First-principles data

- first intermediate in the aqueous cleavage of the Si-H bond of SiH2(GeH3)-H (a cluster model of SiGe) by OH⁻, 3 further explicit waters, etchant at 1 mol/L, associative path; at this point: adduct: B3LYP-D4/C-PCM distance between the central Si and the leaving H 1.488 Å, new Si–O bond length 1.810 Å, angle between the newly bound group and the leaving group at the reaction center 95 degrees
- third transition state in the aqueous cleavage of the Si-H bond of Si(AsH2)(SiH3)(OH)-H (a cluster model of silicon with arsenic) by F⁻, 3 further explicit waters, etchant at 1 mol/L, associative path; at this point: H transfer: B3LYP-D4/C-PCM distance between the central Si and the leaving H 3.313 Å, imag. freq. (abs. value) 1046 1/cm
- the second transition state in the aqueous oxidation of the Si-H bond of Si(SiH3)(CH3)(OH)-H (a cluster model of silicon with carbon) by HO2⁻, 3 further explicit waters, etchant at 1 mol/L, multistep oxidation; at this point: H-O forms, Si-H breaks, O-O breaks and H transfer: B3LYP-D4/C-PCM distance between the central Si and the leaving H 1.626 Å, imag. freq. (abs. value) 594 1/cm
- gaseous SiH(NMe2)⁻, doublet, anion of: (dimethylamido)hydridosilicon: ωB97X-D3(BJ) (remark: more diffuse functions might bind the anion more; the ion is at best metastable) r(Si-H) (center to ligand) 1.544 Å, silicon–nitrogen distance 1.806 Å, H-Si-N bond angle 94 degrees
- second transition state in the aqueous cleavage of the Si-H bond of Si(OH)-H on an edge of a ten-atom cage cut from silicon and capped with H, as on a (100) face (a cluster model of silicon) by HF2⁻, 3 further explicit waters, etchant at 1 mol/L, associative path; at this point: Si-H breaks and 2 H transfers: B3LYP-D4/C-PCM distance between the central Si and the leaving H 1.828 Å, imag. freq. (abs. value) 868 1/cm
- the transition state of the gas-phase ligand exchange SiHCl3 + TiCl4 → SiCl4 + TiHCl3, singlet path: ωB97X-D3(BJ) Si···H separation in the bond undergoing cleavage 1.56 Å, breaking-bond Si-H MBO 0.55, Ti···Cl separation in the bond undergoing cleavage 2.34 Å, breaking-bond Ti-Cl MBO 0.72, Si···Cl separation in the nascent bond 2.33 Å, Si–Cl Mayer bond order (forming bond) 0.63
- gaseous SiH2FCl, name: chlorofluorosilane: ωB97X-D3(BJ) r(Si-H) (center to ligand) 1.472 Å, silicon–fluorine distance 1.595 Å, silicon–chlorine distance 2.035 Å, Cl-Si-F bond angle 109 degrees, Cl-Si-H bond angle 109 degrees, F-Si-H bond angle 108 degrees
- gaseous SiH3(NC4H8)⁺, doublet, cation of: (pyrrolidino)silane: ωB97X-D3(BJ) r(Si-H) (center to ligand) 1.477 Å, silicon–nitrogen distance 1.828 Å, smallest angle subtended at silicon by two bonded hydrogen atoms 114 degrees, max. bond angle H-Si-H 115 degrees, min ∠H-Si-N 103 degrees, largest angle subtended at Si by H and N 105 degrees
- gaseous SiH3(NHtBu)⁺, doublet, cation of: (tert-butylamino)silane: ωB97X-D3(BJ) r(Si-H) (center to ligand) 1.472 Å, silicon–nitrogen distance 1.831 Å, smallest angle subtended at silicon by two bonded hydrogen atoms 114 degrees, max. bond angle H-Si-H 115 degrees, min ∠H-Si-N 103 degrees, largest angle subtended at Si by H and N 105 degrees
- homogeneous gas reaction SiH2I2 + SiH2 → SiH3SiHI2 (bond insertion): ωB97X-D3(BJ) r(Si···H) in the product (cleaved bond) 3.15 Å, MBO(Si···H) for the cleaved bond in the product 0.00, Si-Si distance (new bond in the product) 2.32 Å, Si-Si Mayer bond order (new bond in the product) 0.93, Si-H distance in the product (new bond) 1.49 Å, Mayer bond order between the newly bonded Si and H atoms in the product 0.95
- gaseous SiH3Et, name: ethylsilane: ωB97X-D3(BJ) r(Si-H) (center to ligand) 1.486 Å, r(Si-C) (center to ligand) 1.876 Å, min ∠C-Si-H 110 degrees, largest angle subtended at Si by C and H 111 degrees, smallest angle subtended at silicon by two bonded hydrogen atoms 108 degrees, max. bond angle H-Si-H 109 degrees
- second transition state in the aqueous cleavage of the Si-H bond of Si(SiH3)(NH2)(OH)-H (a cluster model of silicon with nitrogen) by HF2⁻, 3 further explicit waters, etchant at 1 mol/L, associative path; at this point: Si-O forms and H transfer: B3LYP-D4/C-PCM distance between the central Si and the leaving H 1.494 Å, imag. freq. (abs. value) 89 1/cm, interatomic distance r(Si-O) for the developing bond 2.450 Å, bond angle between the attacking and departing groups 76 degrees